Calculated properties

Crystal; Symmetry; Functional; Enthalpy of formation [eV per atom]
TaNbPd2; Pmmm; r2SCAN meta-GGA; -0.3
rubidium molybdenum arsenide (Rb2Mo3As3); P-6m2; r²SCAN+rVV10; -0.4
manganese tantalum selenide (MnTa2Se5); Cmcm; r²SCAN+rVV10; -0.8
Zr-Ta-W compound Zr2Ta3W; R-3m; r2SCAN meta-GGA; 0.0
NiPt12Cu6; R-3; r2SCAN meta-GGA; -0.1
4Ha-NbSe2; -; r²SCAN+rVV10; -1.0
Ti6Ir5Pt; C2/m; r2SCAN meta-GGA; -0.9
Sr-Zn-Al compound Sr6Zn5Al; Cmmm; r2SCAN meta-GGA; -0.2